We ran HSE06 on a S_N-C_B pair in cubic BN (space group F4̄3m, no. 216) (charge +1, spin 1/2, about C3v symmetry, nucleus: N with 4 B at 1.54 to 1.56 Å, 3.68 Å from the atom with the most spin, mean of 3 alike) and found that its isotropic part of the nitrogen-14 hyperfine tensor is 5.21 MHz, its dipolar hyperfine coupling T of ¹⁴N (A∥ = A_iso + 2T) is 0.26 MHz, its quadrupolar coupling constant CQ for nitrogen-14 is -0.14 MHz, its quadrupole asymmetry parameter is 0.76, its Voronoi spin population of the atom is 0.005 electrons and its s contribution to the site's PAW-sphere spin magnetisation is 0.002 electrons.
When a Ga dangling bond (backed by two As and one O) with added F near the interface of Al2O3 on Ga-terminated GaAs(001) (0.7 Å into GaAs from interface 1 (cation-terminated top (001) face of GaAs, in contact with Al₂O₃)) is calculated with HSE06 (remark: one site in one model; the site was built around H, so may be tight; a lower structure may be missing; the passivant also bonds to other atoms; not checked against measurements), the energy released on binding a free F atom, with the defect in charge state 0 both before and after is 5.76 eV, the binding energy (BE) relative to gas-phase atomic F (EF − E_VBM = 0 in GaAs, positive means bound) is 4.61 eV, the binding energy with respect to free atomic fluorine for a mid-gap Fermi level in GaAs (positive means favourable) is 5.23 eV and the Eb vs. free F atom (EF = Ec of GaAs, > 0 if bound) is 5.62 eV.
When the cleavage of the Ta–O bond by HF in water for the TaO(OH)₂-OTaO(OH)₂ cluster model of Ta₂O₅ (3 extra explicit H2O, [etchant] = 1 M, incoming ligand coordinates to the metal first) is calculated with ωB97M-V/C-PCM//B3LYP-D4 (remark: this method missed its lab check; the metal has fewer neighbors than in many solids, so may react far more easily than its film; the metal may hold too few waters; ωB97M-V's barriers on metals are below measured ones; forms with a further bridge, which can be much lower, were left out), the ΔG‡ at 25 °C (maximum rise in G from the reactants or any prior minimum) is 77.9 kJ/mol and the common logarithm of the transition-state theory (TST) rate per bond per second in 1 molar etchant at 25 °C is -0.9.
We ran r2SCAN-D4/SMD//B3LYP-D4 on Ge–N bond cleavage in GeF₃-NHGe(OH)₃ (a cluster model of an oxidized germanium nitride surface) by HF₂⁻ in aqueous solution (3 additional explicit water molecules, 1 M etchant, associative mechanism) (remark: this method missed its lab check; the change with temperature is unreliable) and found that its common logarithm of the transition-state theory (TST) rate per bond per second in 1 molar etchant at 80 °C is 5.0.
We ran r2SCAN+rVV10//rev-vdW-DF2 on the surface reaction NH₂* → NH* + H* over θ-CuAl₂(101) (Al/Cu termination) (remark: not checked against measurements) and found that its surface reaction energy ΔE, each adsorbate in its own cell is 0.06 eV.
When w-Al₀.₇₅Sc₀.₂₅N with mutually compensating cation and nitrogen vacancies (2.08% and 2.08% of the respective sublattices) (zero stress, single Al₃₅Sc₁₂N₄₇ SQS, homogeneous polarization switching via the nonpolar h-BN-like phase) is calculated with r2SCAN+rVV10, the V/N_cation at the transition state is 21.37 Å^3, the (c/a)_TS is 1.285 and the computed energy gap (at the transition state) is 1.65 eV.
We ran r2SCAN on the recoil ejection of F from the surface of AlN(0001) carrying 3 F per 4 outermost Al (F recoil perpendicular to and away from the surface, site 0.49 Å below the outermost atom, 2 F–Al surface bonds, cell area 1.00 nm², 0 K) and found that its mean d_F-Al to the surface prior to the kick is 1.99 Å, its Bader effective charge of the struck fluorine atom before momentum transfer is -0.90 e and its mean Bader charge ⟨q_Al⟩ of its bonding partners before the recoil is 2.44 e.
We ran HSE06 on r2SCAN geometries on the recoil ejection of SO2 from the surface of O-dosed single-layer MoS₂, 11.5 O per nm² (center-of-mass impulse on SO₂ along the outward normal, with its S atom 3.55 Å below the highest atom and 2 S-O bonds to the substrate, cell area 1.40 nm², T = 0 K) (remark: not checked against measurements) and found that its rigid separation energy of neutral SO₂ from the surface (no atoms relaxed) is 5.02 eV.